Calculated properties

With r2SCAN, we obtain for an O vacancy with added F near the interface of amorphous Al2O3 on amorphous InGaZnO4 (1.4 Å into the amorphous Al2O3 from interface 2) (remark: one site in one model; shallow levels aren't counted) a stable charge across the gap of amorphous InGaZnO4 of 1 e.
Calculations on V_O with added F near the a-SiO2/a-InGaZnO4 interface (a-InGaZnO4 side of interface 2, d = 6.3 Å) with r2SCAN (remark: one site in one model; shallow levels aren't counted) yield a stable charge across the gap of amorphous InGaZnO4 of 1 e.
Calculations on an O vacancy near the interface of amorphous HfO2 on amorphous InGaZnO4 (0.9 Å into the amorphous InGaZnO4 from interface 2, at a site bonded to 2 Ga + 1 Hf) with TASK (remark: one site in one model; shallow levels aren't counted; a nearby site is lower; a lower state of another sort isn't counted; a lower structure may be missing) yield a stable charge across the gap of amorphous InGaZnO4 of 2 e.